Calculated properties

Ga<sub>3</sub>In<sub>2</sub>P<sub>5</sub> in R3m, no. 160 by PBE => hole effective mass (harmonic mean over directions) 0.186 mₑ
In<sub>2</sub>CdSe<sub>4</sub> in P-42m, no. 111 by mBJ (remark: doubtful) => hole effective mass (harmonic mean over directions) 0.552 mₑ
orthorhombic FeS<sub>2</sub>, +3% biaxial strain in the (001) plane, other dimensions held by PBE (remark: doubtful) => hole effective mass (harmonic mean over directions) 1.250 mₑ
Sn<sub>2</sub>SrCaO<sub>6</sub> in P4/mmm, no. 123 by PBEsol (remark: doubtful) => hole effective mass (harmonic mean over directions) 0.992 mₑ
Sr<sub>2</sub>NF in R-3m, no. 166 by PBEsol (remark: doubtful) => hole effective mass (harmonic mean over directions) 2.830 mₑ
rhombohedral TiBaO<sub>3</sub>, +2.4% biaxial strain in the (0001) plane by PBE => hole effective mass (harmonic mean over directions) 1.488 mₑ, elastic strain energy 11.76 meV atom⁻¹, average in-plane stress (tensile positive) 5.847 GPa
AlYSc<sub>2</sub>N<sub>4</sub> in C2/m, no. 12 by revPBE => hole effective mass (harmonic mean over directions) 0.406 mₑ
TiHfSr<sub>2</sub>O<sub>6</sub> in Pmm2, no. 25, +3% biaxial strain in the (001) plane by SCAN => hole effective mass (harmonic mean over directions) 1.467 mₑ
GaB<sub>2</sub>N<sub>2</sub>As in Cm, no. 8, +2.4% biaxial strain in the (001) plane by PBEsol (remark: doubtful) => hole effective mass (harmonic mean over directions) 0.308 mₑ
Ti<sub>2</sub>ZrHfO<sub>8</sub> in P2, no. 3 by PBE (remark: doubtful) => hole effective mass (harmonic mean over directions) 1.744 mₑ
GeF2 in P212121 by PBE => hole effective mass (harmonic mean over directions) 1.703 mₑ
wurtzite GaP in P63mc, +1.5% biaxial strain in the (0001) plane by PBEsol => hole effective mass (harmonic mean over directions) 0.256 mₑ, elastic strain energy 5.506 meV atom⁻¹, average in-plane stress (tensile positive) 2.851 GPa [experiment: unstrained GaP (F-43m): hole mass 0.5 m_e (mean value)]
LuYO<sub>3</sub> in P3m1, no. 156, -1.5% biaxial strain in the (0001) plane by LAK => hole effective mass (harmonic mean over directions) 0.953 mₑ, elastic strain energy 6.191 meV atom⁻¹, average in-plane stress (tensile positive) -4.950 GPa
PbSe, sheet, -1% uniaxial strain in its plane, at right angles to a shortest lattice vector by r2SCAN => hole effective mass (harmonic mean over directions) 0.143 mₑ, elastic strain energy 0.566 meV atom⁻¹, uniaxial stress (tension positive) -0.347 N/m
orthorhombic SnWO<sub>4</sub>, +2.4% biaxial strain in the (010) plane, other dimensions held by r2SCAN (remark: doubtful) => hole effective mass (harmonic mean over directions) 2.846 mₑ
Ga<sub>3</sub>LuO<sub>6</sub> in Cm, no. 8, +1.2% biaxial strain in the (010) plane by PBE (remark: doubtful) => hole effective mass (harmonic mean over directions) 4.648 mₑ
Al<sub>2</sub>PAs in Cm, no. 8 by PBE+D4 => hole effective mass (harmonic mean over directions) 0.298 mₑ
Al<sub>3</sub>ScN<sub>4</sub> in Cm, no. 8, -1% biaxial strain in the (100) plane by r2SCAN => hole effective mass (harmonic mean over directions) 3.087 mₑ, elastic strain energy 2.628 meV atom⁻¹, average in-plane stress (tensile positive) -3.611 GPa
Zr<sub>2</sub>SrBaO<sub>6</sub> in P4/mmm, no. 123 by RPBE (remark: doubtful) => hole effective mass (harmonic mean over directions) 1.276 mₑ
tetragonal perovskite TaRbO<sub>3</sub> in P4mm, no. 99 by r2SCAN+D3(BJ)-ATM (remark: doubtful) => hole effective mass (harmonic mean over directions) 1.471 mₑ
GaInS<sub>2</sub> in P-6m2, no. 187 by RPBE => hole effective mass (harmonic mean over directions) 0.395 mₑ
Ge<sub>2</sub>SiN<sub>4</sub> in R3m, no. 160, +1.5% biaxial strain in the (0001) plane, other dimensions held by PBE => hole effective mass (harmonic mean over directions) 0.697 mₑ, average in-plane stress (tensile positive) 8.955 GPa
Sb2SeTe2, sheet, +0.75% biaxial strain in its plane by PBEsol => hole effective mass (harmonic mean over directions) 0.516 mₑ, elastic strain energy 0.790 meV atom⁻¹, average in-plane stress (tensile positive) 0.598 N/m
GeBi<sub>2</sub>Te<sub>4</sub>, sheet by r2SCAN => hole effective mass (harmonic mean over directions) 0.487 mₑ